First-principles data

Br6KNaTe (P312), neutral point defect Li(i), 27-atom cell, from the pure elements by DFT (LDA) (remark: doubtful: it includes the strain energy of another functional's geometry) → E_f -1.59 eV
CGe2 (P2_1), neutral point defect V(Ge) (next to 4 Ge), 24-atom cell, Ge-rich by PET-MAD-S 1.6 (machine-learned potential) → E_f 0.48 eV
NbO5V (C2), neutral point defect v(O) (site 1 of 6), 28-atom cell, from the pure elements by DFT-r2SCAN (remark: doubtful: it includes the strain energy of another functional's geometry) → E_f 5.14 eV
HfPtRuSi2 (I-4m2), neutral point defect Pt(Ru), 45-atom cell, from the pure elements by MACE-MPA-0 (machine-learned potential) → E_f 0.06 eV
Al6BaPt (P4/mmm), neutral point defect H(i), 32-atom cell, from the pure elements by mBEEF (remark: doubtful: it includes the strain energy of another functional's geometry) → E_f 0.19 eV
Al3N6Sc2Y (P-3m1), neutral point defect Sc(Y), 48-atom cell, from the pure elements by BLYP (remark: doubtful: it includes the strain energy of another functional's geometry) → E_f -1.44 eV
Cd2O6Sn3Zn (Cm), neutral point defect Cd(Sn) (site 3 of 3), 24-atom cell, from the pure elements by rVV10 (remark: doubtful: it relaxed to a cell whose proportions differ from the given one's by over 8%) → E_f 1.91 eV
Au7LaZn5 (C2), neutral point defect V(Au) (next to 6 Au, 2 La and 4 Zn), 26-atom cell, from the pure elements by MACE-MPA-0 (machine-learned potential) (remark: doubtful) → E_f 0.76 eV
Cd3Te7Zn4 (P1), neutral point defect V(Te) (site 2 of 7), 42-atom cell, from the pure elements by DFT-HSE06 (remark: doubtful: it includes the strain energy of another functional's geometry) → E_f 2.84 eV
Ca2Cu6P5 (I4/mmm), neutral point defect V(P) (site 3 of 3), 26-atom cell, from the pure elements by PET-MAD-S 1.6 (machine-learned potential) → E_f 1.52 eV
ordered ZnSe0.125Te0.875 (Cm), neutral point defect V(Te) (site 4 of 5), 32-atom cell, from the pure elements by PET-OMAD-S (machine-learned potential) → E_f 2.94 eV
Ag3NbSe2Te2 (Cmm2), neutral point defect Nb(i), 32-atom cell, from the pure elements by r2SCAN+D3(BJ) (remark: doubtful: it includes the strain energy of another functional's geometry) → E_f 1.11 eV